According to PBEsol, Pd4Ag3 in I4/mmm has a theoretical band gap of 0.0 eV.
According to PBEsol, the scandium osmium chloride Sc₄OsCl₄ in #15 has a heat of formation of -1.5 eV atom⁻¹.
According to r2SCAN, Na₃TeF in #221 has a median optical transition energy of 6.020 eV.
According to PBEsol, Pt incorporated on the Ga sublattice in manganese gallium germanide MnGaGe in #129 (sublattice concentration 1/8) has a lattice parameter along the a axis of 3.850 Å, a unit-cell edge length c of 5.850 Å, a ⟨dNN⟩ (dopant site, 9-fold coordination) of 2.625 Å and a ΔV/V (per-atom volumes) of 0.295 %.
At the r2SCAN level, a neutral Al-on-Sb antisite defect (site 2 of 2) in Al₇As₄Sb₃ in #44 (simulation box of 28 atoms) shows a mean radial displacement of the defect's first coordination shell (positive outward) of -0.049 Å and a maximum change in position of a host atom of 0.074 Å.
According to r2SCAN, the zirconium iridium phosphide ZrIrP in #62 has a lattice parameter along the a axis of 6.528 Å, a lattice parameter b of 3.830 Å and a unit-cell edge length c of 7.380 Å.
According to HISS, the orthorhombic LuGaO₃(100) surface (11.0 Å slab) has an ionization potential (IP) of 7.9 eV.
At the r2SCAN level, Ca4Pd2Au in R-3m shows an average volume per atom of 25 A^3/atom.
According to r2SCAN, the intermetallic Hf₅Co₄Pd(110) surface in #123 (8.8 Å slab) has a magnetic moment per atom of 0.3 μ_B/atom.
According to LDA, the barium scandium bismuth oxide Ba₂ScBiO₆ in #148 has a theoretical HOMO-LUMO gap of 1.699 eV.
At the PBEsol level, a neutral Al vacancy defect in gallium aluminum arsenide Ga₅Al₂As₇ in #119 (28-atom simulation cell, with respect to the elemental phases) shows an E_f of 3.6 eV.
At the PET-OMat-S (machine-learned potential) level, YPd2Sn2 in P4/nmm shows a lowest ω_opt(Γ) (< 0 if imaginary) of 30.37 1/cm.